AuAlSe2 [Ibam], interstitial Al | r²SCAN+rVV10 with HSE06 band edges | unpaired-spin count for q = +2: 1 | unpaired-spin count for q = +1: 0.00 | unpaired-spin count for q = 0: 1 | unpaired-spin count for q = -1: 0.00 | unpaired-spin count for q = -2: 1
ordered Cd₀.₅Zn₀.₅S [Pmc2₁], S antisite on the Zn site | r²SCAN with HSE06 band edges (remark: further charges may be stable) | unpaired-spin count for q = +2: 0.00 | unpaired-spin count for q = +1: 1 | unpaired-spin count for q = 0: 0.00 | unpaired-spin count for q = -2: 0.00
C₇H₇NO₆Sr [P-1], C monovacancy, Wyckoff site 2i, x = 0.18, y = 0.68, z = 0.91 | r²SCAN+rVV10 with HSE06 band edges | unpaired-spin count for q = +1: 1 | unpaired-spin count for q = 0: 0.00
BaHfSi3O9 [P-6c2], O vacancy, site 6k at 0.42 0.28 0.25 | r²SCAN with HSE06 band edges | unpaired-spin count for q = +2: 0.00 | unpaired-spin count for q = 0: 0.00 | unpaired-spin count for q = -1: 1
AgSnO(AsO4) [C2/c], N on O's site, site 8f at 0.1 0.21 0.62 | r²SCAN with HSE06 band edges | unpaired-spin count for q = +1: 0.00 | unpaired-spin count for q = 0: 1 | unpaired-spin count for q = -1: 0.00
Ag₂BeGeS₄ [I-4], Ge monovacancy | r²SCAN with HSE06 band edges (remark: further charges may be stable) | unpaired-spin count for q = +2: 0.00 | unpaired-spin count for q = 0: 0.00 | unpaired-spin count for q = -1: 1 | unpaired-spin count for q = -2: 0.00 | unpaired-spin count for q = -4: 0.00
Tm₃B₅O₁₂ [Pmna], Si substitutional on B, Wyck. 4h, x/a = 0, y/b = 0.46, z/c = 0.85 | r²SCAN with HSE06 band edges | unpaired-spin count for q = +1: 0.00 | unpaired-spin count for q = 0: 1 | unpaired-spin count for q = -1: 0.00
ordered Mg₀.₅Hg₀.₂₅Cd₀.₂₅S [I-42m], Hg monovacancy | r²SCAN with HSE06 band edges (remark: further charges may be stable) | unpaired-spin count for q = +4: 0.00 | unpaired-spin count for q = +2: 0.00 | unpaired-spin count for q = -1: 1 | unpaired-spin count for q = -2: 0.00
K₂Zr(BO₃)₂ [R-3m], Al substitutional on Zr | r²SCAN with HSE06 band edges (remark: further charges may be stable) | unpaired-spin count for q = 0: 1 | unpaired-spin count for q = -1: 0.00
CsScMo₂O₈ [P-3m1], Mg substitutional on Sc | r²SCAN with HSE06 band edges (remark: further charges may be stable) | unpaired-spin count for q = 0: 1 | unpaired-spin count for q = -1: 0.00
Ga₂S₃ [Imm2], S monovacancy, 2a position with (x, y, z) = (0, 0, 0.24) | r²SCAN with HSE06 band edges | unpaired-spin count for q = +2: 0.00 | unpaired-spin count for q = 0: 0.00 | unpaired-spin count for q = -1: 1 | unpaired-spin count for q = -2: 0.00
antifluorite Mg₂C, Ni substitutional on Mg | r²SCAN with HSE06 band edges (remark: further charges may be stable) | unpaired-spin count for q = +3: 1 | unpaired-spin count for q = +2: 0.00 | unpaired-spin count for q = 0: 2 | unpaired-spin count for q = -1: 1